Computed values

[Ru(NH3)4(H2O)2]³⁺ in aqueous solution, octahedral, spin multiplicity 2; B3LYP-D4/C-PCM with no outer waters; shortest bond length from Ru to ammonia 2.071 Å; longest bond length from Ru to ammonia 2.125 Å; bond length from Ru to water 2.082 Å